Simulation summary

Compound, Symmetry, Functional, Result
Sc4CoRh2, R-3m, DFT (r2SCAN), main component Vzz of the EFG tensor at Co 0.43 ×10²¹ V/m²; cobalt electric field gradient (EFG) asymmetry parameter 0.44; abs(CQ) for Co 4.32 MHz; Co NQR frequency ν_NQR (highest line) 0.907 MHz
monoclinic silver gold fluoride AgAuF5, "C2/c, No. 15", r2SCAN+rVV10, main component Vzz of the EFG tensor at Ag 13.3 ×10²¹ V/m²; silver electric field gradient (EFG) asymmetry parameter 0.87
monoclinic barium silver tin telluride BaAgSnTe3, "P2_1/m, No. 11", r2SCAN+rVV10, main component Vzz of the EFG tensor at Sn -6.17 ×10²¹ V/m²; tin electric field gradient (EFG) asymmetry parameter 0.16
C18H10N2SSe, Pmn21, r2SCAN+rVV10, main component Vzz of the EFG tensor at N -9.36 ×10²¹ V/m²; nitrogen electric field gradient (EFG) asymmetry parameter 0.28; abs(CQ) for N 4.63 MHz; N NQR frequency ν_NQR (highest line) 3.79 MHz; main component Vzz of the EFG tensor at Se -54.7 ×10²¹ V/m²; selenium electric field gradient (EFG) asymmetry parameter 0.55
ZrTiNi2, P21/m, DFT (r2SCAN), main component Vzz of the EFG tensor at Zr -1.91 ×10²¹ V/m²; zirconium electric field gradient (EFG) asymmetry parameter 0.80; abs(CQ) for Zr 8.11 MHz; Zr NQR frequency ν_NQR (highest line) 2.22 MHz; main component Vzz of the EFG tensor at Ti 1.43 ×10²¹ V/m²; titanium electric field gradient (EFG) asymmetry parameter 0.37
monoclinic calcium cerium chloride Ca2CeCl8, "C2/m, No. 12", r2SCAN+rVV10, main component Vzz of the EFG tensor at Ca -1.75 ×10²¹ V/m²; calcium electric field gradient (EFG) asymmetry parameter 0.88; abs(CQ) for Ca 1.73 MHz; Ca NQR frequency ν_NQR (highest line) 0.340 MHz; main component Vzz of the EFG tensor at Ce 8.14 ×10²¹ V/m²; cerium electric field gradient (EFG) asymmetry parameter 0.96
rhombohedral thallium gadolinium selenide TlGdSe2, "R-3m, No. 166", r2SCAN+rVV10, main component Vzz of the EFG tensor at Tl -5.79 ×10²¹ V/m²; thallium electric field gradient (EFG) asymmetry parameter 0.00; main component Vzz of the EFG tensor at Gd 2.22 ×10²¹ V/m²; gadolinium electric field gradient (EFG) asymmetry parameter 0.06; abs(CQ) for Gd 68.0 MHz; Gd NQR frequency ν_NQR (highest line) 34.0 MHz
monoclinic C16H12Cl4N2O2, "C2/c, No. 15", r2SCAN+rVV10, main component Vzz of the EFG tensor at O -14.0 ×10²¹ V/m²; oxygen electric field gradient (EFG) asymmetry parameter 0.56; abs(CQ) for O 8.65 MHz; O NQR frequency ν_NQR (highest line) 2.46 MHz; main component Vzz of the EFG tensor at N 3.35 ×10²¹ V/m²; nitrogen electric field gradient (EFG) asymmetry parameter 0.96